Calculations on CaPdAs (I4$_{1}$md) with r²SCAN yield a shear modulus of elasticity of 29.5 GPa, an E of 79.0 GPa, a Poisson's ratio σ of 0.34, a ρ of 5.74 g/cm3, a bulk modulus B of 78.7 GPa and a universal anisotropy index (5G_V/G$_{R}$ + K$_{V}$/K$_{R}$ − 6) of 0.19. With r²SCAN, we obtain for LaPt$_{2}$P$_{2}$ (I4/mmm) an interband contribution to ε$_{2}$ at 0.5 eV of 29, an interband contribution to ε$_{2}$ at 0.75 eV of 24, an interband contribution to ε$_{2}$ at 1 eV of 21, an interband contribution to ε$_{2}$ at 1.25 eV of 23, an interband contribution to ε$_{2}$ at 1.5 eV of 19 and an interband contribution to ε$_{2}$ at 2 eV of 17. Calculations on Sr5Pd2Ga (I4/mcm) with r²SCAN yield a C$_{abs}$/V of a small sphere in water (400–700 nm) of 33 μm²/μm³ and a C$_{abs}$/V of a small sphere in water (700–1350 nm) of 7.1 μm²/μm³. Calculations on HfZrPtCu (Amm2) with r²SCAN yield a NN Pt–Cu separation of 2.71 Å, a NN Zr–Cu separation of 2.76 Å and a NN Hf–Pt separation of 2.77 Å. Calculations on MoCr$_{8}$ (I4/mmm) with r²SCAN yield a number of 4d electrons per molybdenum atom in filled states of 5.3, a Mo 4d-band center vs. E$_{F}$ (occupied states) of -2.88 eV, a number of 3d electrons per chromium atom in filled states of 5.0 and a Cr 3d-band center vs. E$_{F}$ (occupied states) of -2.49 eV. With r²SCAN, we obtain for ordered PtGa$_{0.75}$Al$_{0.25}$ (R3) an average volume of platinum atoms by Bader partitioning of 20.0 Å³, an average volume of gallium atoms by Bader partitioning of 10.9 Å³ and an average volume of aluminum atoms by Bader partitioning of 5.2 Å³. Calculations on Rb$_{3}$Mg$_{2}$PuCl$_{9}$ (P$\bar{3}$m1) with r²SCAN+rVV10 yield a m$_{e}$* (∥ ab) of 0.41 m0 and an electron effective mass along the c axis of 0.34 m0. With r²SCAN, we obtain for ZrCuAl$_{2}$ (P4/mmm) a formation energy from the elements of -0.44 eV atom⁻¹. With r²SCAN, we obtain for VAlB$_{4}$ (Immm) a number of 3d electrons per vanadium atom in filled states of 3.9, a V 3d-band center vs. E$_{F}$ (occupied states) of -2.78 eV, a number of 3p electrons per aluminum atom in filled states of 1.4, an Al 3p-band center vs. E$_{F}$ (occupied states) of -8.72 eV, a number of 2p electrons per boron atom in filled states of 2.7 and a B 2p-band center vs. E$_{F}$ (occupied states) of -5.85 eV. With r²SCAN, we obtain for Sr$_{6}$PdPt (R$\bar{3}$) a real part of the dielectric function at 633 nm of -7.8 and an imaginary part of the dielectric constant at a wavelength of 633 nm of 6.8. With r²SCAN+rVV10, we obtain for RaCdOTe (P6$_{3}$mc) a m$_{e}$* (∥ ab) of 0.17 m0 and an electron effective mass along the c axis of 0.28 m0. Calculations on barium fluoride (P6$_{3}$/mmc) with r²SCAN yield a number of 5p electrons per barium atom in filled states of 5.9, a centroid of the occupied Ba 5p PDOS (E$_{VBM}$ = 0) of -9.17 eV, a number of 2p electrons per fluorine atom in filled states of 5.8 and a centroid of the occupied F 2p PDOS (E$_{VBM}$ = 0) of -1.37 eV. With r²SCAN, we obtain for Li$_{2}$PuSe$_{3}$ (C2/m) a m$_{e}$*[100] of 6.1 m0 and an electron mass parallel to the b-axis of 22 m0. Calculations on CaPt$_{5}$Sb (R$\bar{3}$) with r²SCAN yield a C$_{abs}$/V of a small sphere in water (400–700 nm) of 14 μm²/μm³ and a C$_{abs}$/V of a small sphere in water (700–1350 nm) of 4.1 μm²/μm³. With r²SCAN, we obtain for Sr$_{2}$Pd$_{4}$Zn$_{3}$Ge (P$\bar{4}$m2) an energy width ΔE of the hyperbolic window of 0.00 eV and a mean ε2 over 800–2500 nm (interband only, no Drude term) of 40. Calculations on NiRu$_{4}$Ga$_{5}$ (P4/mmm) with r²SCAN yield a resistivity × MFP, worst axis of 18.2 ×10⁻¹⁶ Ω m². Calculations on Pd$_{6}$BiTe (P4/mmm) with r²SCAN yield a formation energy from the elements of -0.18 eV atom⁻¹. With r²SCAN, we obtain for Mg$_{2}$Rh$_{5}$Si$_{3}$ (Cmc2$_{1}$) a number of 4d electrons per rhodium atom in filled states of 8.5, a Rh 4d-band center vs. E$_{F}$ (occupied states) of -3.05 eV, a number of 3p electrons per silicon atom in filled states of 2.9 and a Si 3p-band center vs. E$_{F}$ (occupied states) of -4.47 eV. Calculations on LiHfAl$_{6}$ (P4/mmm) with r²SCAN yield a mean ε2 over 800–2500 nm (interband only, no Drude term) of 32. Calculations on Ca3Pt7Al2 (R-3m) with r²SCAN yield a shear modulus of elasticity of 61.9 GPa, an E of 162 GPa, a Poisson's ratio σ of 0.31, a ρ of 11.7 g/cm3, a bulk modulus B of 141 GPa and a universal anisotropy index (5G_V/G$_{R}$ + K$_{V}$/K$_{R}$ − 6) of 0.39. Calculations on Rb2CaCuF6 (P4/mmm) with r²SCAN+U yield a computed E$_{g}$ of 2.41 eV. With r²SCAN, we obtain for Ba$_{3}$Ga$_{2}$Al$_{2}$ (Immm) a main component V$_{zz}$ of the EFG tensor at Ga of -4.58 ×10²¹ V/m², an asymmetry parameter of the electric field gradient at Ga of 0.52, a size of the Ga NMR quadrupolar coupling C$_{Q}$ of 18.9 MHz, a position of the highest-frequency peak in the gallium NQR spectrum of 9.88 MHz, a main component V$_{zz}$ of the EFG tensor at Al of -1.60 ×10²¹ V/m² and an asymmetry parameter of the electric field gradient at Al of 0.20. Calculations on triclinic cobalt metavanadate with r²SCAN+U yield a B/G of 1.81, a speed of longitudinal sound waves of 6.36 km/s, a speed of sound (transverse waves) of 3.59 km/s, a mean acoustic wave velocity of 3.99 km/s, a Θ$_{D}$ of 533 K and a κ$_{min}$ of 1.5 W/m-K. With r²SCAN+rVV10, we obtain for KZnAsSe$_{3}$ (P2$_{1}$/m) a main component V$_{zz}$ of the EFG tensor at K of -0.89 ×10²¹ V/m², an asymmetry parameter of the electric field gradient at K of 0.01, a size of the K NMR quadrupolar coupling C$_{Q}$ of 1.29 MHz, a position of the highest-frequency peak in the potassium NQR spectrum of 0.646 MHz, a main component V$_{zz}$ of the EFG tensor at Zn of 1.17 ×10²¹ V/m² and an asymmetry parameter of the electric field gradient at Zn of 0.59. With HSE06, we obtain for CuAl$_{5}$S$_{8}$ (F$\bar{4}$3m) a computed smallest valence-to-conduction band separation at the same k-point of 2.51 eV and a computed E$_{gap}$ with SO coupling of 2.47 eV. With r²SCAN, we obtain for Ba6Ag5Ge (Immm) a Ba 5d partial density of states at the Fermi level per eV per Ba atom of 0.99, an Ag 4d partial density of states at the Fermi level per eV per Ag atom of 0.027, a Ge 4s partial density of states at the Fermi level per eV per Ge atom of 0.022 and a Ge 4p partial density of states at the Fermi level per eV per Ge atom of 0.50. Calculations on tetragonal CuNpF6 (I4/m) with r²SCAN yield a m$_{e}$* (DOS) of 5.2 m0, an electron effective density of states (Nc) at 300 K of 2.9e+20 cm⁻³, a gap to the next-higher conduction band in the same spin channel of 1.11 eV, a separation between the spin-up and spin-down conduction band minima of 0.00 eV, a DOS effective mass m*$_{DOS}$ (holes) of 25 m0 and an effective density of states for holes at T = 300 K of 3.1e+21 cm⁻³. With r²SCAN, we obtain for SrLaAuGe (F$\bar{4}$3m) an avg. Bader charge (Sr) of 1.35 e, an avg. Bader charge (La) of 1.50 e, an avg. Bader charge (Au) of -1.25 e and an avg. Bader charge (Ge) of -1.60 e. Calculations on Pt$_{3}$Zn$_{2}$Ga (Cmmm) with r²SCAN yield an average volume per atom of 14.3 Å³/atom. Calculations on C20H10O4 (P-1) with r²SCAN+rVV10 yield an average volume of carbon atoms by Bader partitioning of 9.8 Å³, an average volume of hydrogen atoms by Bader partitioning of 6.5 Å³ and an average volume of oxygen atoms by Bader partitioning of 16.7 Å³. Calculations on Ba2WS5 (I4mm) with r²SCAN+rVV10 yield a m$_{e}$* of 0.88 m0. Calculations on Rb2NaNbSe4 (Fddd) with r²SCAN yield an electronic band gap at the r2SCAN level without SOC of 2.21 eV.